Calculated properties

Crystal, Space group, Case, Theory, Remark, Result
AlN, -, defect pair of carbon substituting for nitrogen and sulfur substituting for nitrogen, r2SCAN, at or just beyond a band edge in HSE06, transition level above valence band (0/-1) 5.06 eV
Cu2Pt3Pd (10-10), P-3m1, "PtCu-terminated, with PdPt beneath", r2SCAN, -, tensile surface stress averaged over directions 1.6 N/m
SnF4, I4/mmm, -, r2SCAN+rVV10, -, calculated band gap 4.2 eV
rhombohedral NbLiO3, R3c, titanium in an interstitial position, DD-RSH-CAM, -, transition level above valence band (+4/+3) 3.93 eV; transition level below conduction band (+4/+3) 2.28 eV; transition level above valence band (+3/+2) 5.36 eV; transition level below conduction band (+3/+2) 0.84 eV
Pd4Mn (101), I4/m, "terminated by a half layer of Mn, with Pd beneath", r2SCAN, -, surface energy 1.8 J/m²
VCa2O4Cl, Pbcm, hydrogen in an interstitial position, r2SCAN with HSE06 band edges, -, zero phonon line (hole capture at charge 0) 3.42 eV; relaxation energy (hole capture at charge 0) 1.19 eV; mean phonon energy (hole capture at charge 0) 75 meV; lower bound on the Huang Rhys factor (hole capture at charge 0) 15.9; classical barrier to nonradiative capture (hole capture at charge 0) 1.04 eV; emission peak if radiative (hole capture at charge 0) 2.23 eV
Rh5Mg2GeB2 (110), P4/mbm, "terminated by Mg (out of MgRh2), with 2 Rh beneath and, on the other side, B-terminated, with 2 Rh (out of MgRh2) and 2 Ge beneath", r2SCAN, -, mean surface energy 2.05 J/m²; mean tensile surface stress averaged over directions 1.9 N/m
alpha-CaSiO3, C2/c, "fluorine substituting for oxygen, at (0.15, 0.15, 0.19), Wyckoff 8f", r2SCAN with HSE06 band edges, -, emission width at 300 K (hole capture at charge -1) 0.94 eV
Hg-1212 (HgCu2CaBa2O6), -, "(103)-oriented surface, O-terminated, with O and Ba beneath, from the bulk band edges", HSE06, -, electron affinity 3.4 eV
ZnMgSeS, R3m, "zinc vacancy, growth conditions most conducive to defect formation", r2SCAN with HSE06 band edges, further charges may be stable, formation energy with Fermi level in mid gap 1.54 eV
Al2O3, -, "Ru migration by the interstitial mechanism, corundum, charge +1, unpaired electrons: 1", RPA+ on r2SCAN's orbitals, this method missed its lab check, migration barrier (within the (0 0 1) plane) 2.98 eV
Nb0.222V0.778Si2, P6222, random alloy, r2SCAN, -, mixing energy 21.4 meV/atom; interaction parameter 0.371 eV per shared site; net spin moment 0.00 μB/atom; density 4.96 g/cm³; volume above Vegard's law 0.5 %
CuLiCO3, P21/c, hydrogen in an interstitial position, r2SCAN with HSE06 band edges, -, unpaired electrons (charge +1) 0.00; unpaired electrons (charge 0) 1; unpaired electrons (charge -1) 0.00
Cu2C3S3 (111), P-1, "Cu-terminated, with Cu2C6S6 beneath", r2SCAN, -, surface energy 0.2 J/m²
ZnRh2V (011), Pmmm, "terminated by 2 Rh, with VZn beneath", r2SCAN, -, moment within spheres of topmost atoms (V) 1.51 μB
FeSc6Te2 (10-10), P-62m, "Sc-terminated, with Te beneath", r2SCAN, -, outer atoms move out from slab middle (Sc) -0.26 Å